Calculated properties

| Formula | Space group | Theory | Density of states within about 0.2 eV of the Fermi energy [states/eV per atom] |
|---|---|---|---|
| HfNb4N5 | #12 | rSCAN | 0.357 |